- bare CoSi2(111), ending in a Si-Co-Si trilayer, ordered monolayer of the amine C6H7N (R-NH2 → RNH2*, R = phenyl), 4.1 molecules per nm², 2 per cell: rev-vdW-DF2 (remark: not checked against measurements) surface work function prior to functionalisation 5.30 eV
- amorphous In-Ga-Zn-O (In:Ga:Zn = 2:1:3), Zn atom (bonded to 4 O; to 3 O without the defect; 3.64 Å from the defect) at interstitial H (charge -1; as H on metal; nearest metals Zn at 1.6 Å, In at 1.9 Å, In at 3.1 Å, In at 3.3 Å and Zn at 3.5 Å): LAK on r2SCAN geometries (remark: such values missed their lab check; a learned potential made the glass; usually not the lowest form at this charge) ⁶⁷Zn quadrupolar coupling constant C_Q 31.2 MHz
- amorphous InGaO_x (In/Ga = 2/1), O atom (bonded to 3 In and 1 Ga at 1.91 to 2.46 Å), defect-free, quenched sample 4: LAK on r2SCAN geometries (remark: such values missed their lab check; a learned potential made the glass; the sign means little, as η is near 1) ¹⁷O QCC (C_Q) -2.27 MHz
- polar orthorhombic HfO2 (Pca2_1), Ta_Hf-Sr_Hf, charge 0, spin 1/2, about C1 symmetry, nucleus: O with 1 O at 2.08 Å, 2 Hf at 2.08 Å and 1 Sr at 2.32 Å, with the most spin: r2SCAN on HSE06 geometries (remark: this charge is never the stable one; the electron may be partly the host's own) ¹⁷O quadrupole coupling constant -9.04 MHz, Voronoi spin population of the atom 0.559 electrons
- α-cristobalite SiO2(101) with 4.9 F per nm², then modified (added HF: 0.6 per nm²), recoil ejection of SiF(OH) from the surface, kick along the outward normal to the group SiF(OH) as a whole, which has 2 Si-O bonds to the surface and whose Si lies 1.47 Å below the highest atom, 1.63 nm² cell at 0 K: RPBE on r2SCAN geometries (remark: not checked against measurements) rigid separation energy of neutral SiF(OH) from the surface (no atoms relaxed) 9.50 eV
- amorphous In-Ga oxide (In:Ga = 1:5), O atom (bonded to 3 Ga; 2.45 Å from the defect) at an O vacancy with two H 4.0 and 5.8 Å away (charge +2; as one H on metal and a hydroxyl; the missing O was bonded to 3 Ga; the metals nearest to the vacant site are Ga at 2.1 Å, Ga at 2.2 Å, Ga at 2.6 Å, Ga at 2.8 Å and Ga at 3.0 Å): DFT-r2SCAN (remark: such values missed their lab check; a learned potential made the glass; includes a lasting rearrangement of the glass) ¹⁷O QCC (C_Q) 5.54 MHz, asymmetry parameter of the nuclear quadrupole interaction 0.56
- a shorted capacitor of polar (Pca21) Hf0.5Zr0.5O2 (001) between Ti-ended TiN(111) electrodes, 8 cation planes thick, ordered alloy, rock-salt TiN strained to fit the film, abrupt single-domain model, polarization counted from cubic fluorite, with 1/2 O removed and 1/2 N added for each outermost cation at its top interface, polarized away from the top interface: LDA on r2SCAN+rVV10 geometries (remark: not checked against measurements; the film became distorted at an interface; the reference film became distorted at an interface) ΔΦBn (top interface, vs. stoichiometric interface) 0.18 eV
- OH⁻ attack in water that cleaves the Ge–O bond of Ge(OH)3-OSiH3 (a molecular model of SiGe oxide), 2 further explicit waters, etchant at 1 mol/L, associative path: ωB97M-V/SMD//B3LYP-D4 (remark: this method missed its lab check) electronic energy of the pre-reaction complex with respect to the separated reactants -89.0 kJ mol⁻¹, electronic energy of the first saddle point (Ge–O bond making with H transfer) relative to the separated-reactant asymptote -62.5 kJ mol⁻¹, relative electronic energy of the adduct intermediate (separated reactants set to zero) -113.3 kJ mol⁻¹, ΔE(TS2, Ge–O cleavage) relative to separated reactants -82.7 kJ mol⁻¹, product complex (PC) electronic energy relative to infinitely separated reactants -99.1 kJ mol⁻¹
- GaAs, V_Ga-Si_Ga, charge -1, spin 1/2, about C1 symmetry: DD-PBE0 on HSE06 geometries total spin population on the As atoms 0.84 electrons, total spin population on the Ga atoms 0.16 electrons, total spin population on the Si atoms 0.00 electrons
- 2×1-reconstructed 3C-SiC(001) surface, otherwise fully H-terminated, reaction C2H2(g) → C2H2* (addition to dangling bonds; one C atom bonds to the bare site) at a bare Si atom, a neighbouring Si bears H, 1.52 nm² cell: HSE06-D3(BJ)//r2SCAN+rVV10 (remark: not checked against measurements) ΔE_ads before reaction (negative if bound) -0.22 eV, energy change on going from the separated reactants to the product -1.24 eV
- GaN, Mn_Ga-As_N, charge +1, spin 3/2, about Cs symmetry, nucleus: Ga with 4 N at 1.91 to 1.97 Å, 2.84 Å from the atom with the most spin, mean of 2 alike: DFT-HSE06 (remark: the isotropic part lacks core polarization) ⁶⁹Ga isotropic hyperfine coupling 13.0 MHz, Ga-69 dipolar hyperfine constant A_dip (A∥ = A_iso + 2A_dip) 0.97 MHz
- zinc-blende SiGe, F_i-B_Ge, an ordered alloy, charge -1, spin 1/2, about Cs symmetry, nucleus: B with 4 Si at 2.02 to 2.09 Å, part of the defect, 4.92 Å from the atom with the most spin: r2SCAN on HSE06 geometries (remark: this charge is never the stable one; probably depends on the cell's size; in a test radical the isotropic part was over 25% off the all-electron value) ¹¹B isotropic HFCC 0.00 MHz, axial part b of the boron-11 hyperfine tensor (where A∥ = a + 2b) 0.19 MHz
- amorphous In-Ga-Zn-O (In:Ga:Zn = 5:1:6), O atom (neighbours Zn at 2.05 Å (which has 4 O), In at 2.15 Å (6 O), In at 2.20 Å (5 O), In at 2.31 Å (5 O); 3.27 Å from the defect) at an O vacancy holding one H (charge 0; as H on metal; the missing O was bonded to 1 In, 1 Ga and 2 Zn; nearest metals Ga at 1.6 Å, In at 2.0 Å, Zn at 2.6 Å, Zn at 2.7 Å and Zn at 2.7 Å): LAK on r2SCAN geometries (remark: a learned potential made the glass; it may ionize in a larger cell; this form is never the stable one in HSE06) s-projected atomic spin population (PAW sphere) 0.006 electrons, p-orbital spin population in the atom's PAW sphere 0.053 electrons
- α-Al2O3 (R-3c), Ga on Al's site next to La on Al's site, charge -1, spin 1/2, about C1 symmetry, nucleus: Ga with 5 O at 1.98 to 2.26 Å, part of the defect and with the most spin: DD-PBE0 on HSE06 geometries (remark: this charge is never the stable one; the isotropic part lacks core polarization) ⁶⁹Ga isotropic hyperfine coupling 8851 MHz, Ga-69 dipolar hyperfine constant A_dip (A∥ = A_iso + 2A_dip) 11.8 MHz
- amorphous InZnO_x (In/Zn = 5/1), O atom (bonded to 3 In and 1 Zn at 2.01 to 2.24 Å), defect-free, quenched sample 5: r2SCAN with semicore states (remark: such values missed their lab check; a learned potential made the glass) ¹⁷O QCC (C_Q) 3.00 MHz
- V_O near the interface of orthorhombic HfO2 with its (100) face on amorphous SiO2, 0.4 Å into the orthorhombic HfO2 from interface 2, at a site bonded to 2 Hf: DFT-HSE06 (remark: one site in one model; a metastable level; this method missed its lab check; includes rebonding) vertical level for charge -2 → -1 above the VBM of orthorhombic HfO2 4.37 eV, E_rel (q: -2 → -1, after the vertical transition) 0.79 eV, mass-weighted distortion ΔQ (-1/-2) 6.2 amu^½ Å